Simulation summary

PBEsol on r2SCAN geometries predicts that F on O's site (2.7 Å into the monoclinic HfO2(001) from the electrode's outer plane; nearest its centre are F at 0.0 Å, Hf at 2.1 Å and Hf at 2.1 Å) in a stack of monoclinic HfO2(001) between Ti3AlC(001) electrodes (remark: atoms' shifts narrowly missed their lab check; one small model of the interface; atoms move off their sites; the stack's own moments are left out) has a defect-induced initial-state Ti 2p core-level shift for one atom 2.9 Å from the defect center of -0.23 eV, a defect-induced initial-state O 1s core-level shift for one atom 3.0 Å from the defect center of 0.02 eV, a defect-induced initial-state Al 2p core-level shift for one atom 3.1 Å from the defect center of 0.01 eV, a defect-induced initial-state O 1s core-level shift for one atom 3.1 Å from the defect center of -0.06 eV, a defect-induced initial-state Hf 4f core-level shift for one atom 3.3 Å from the defect center of -0.13 eV and a defect-induced initial-state Hf 4f core-level shift for one atom 3.4 Å from the defect center of -0.22 eV.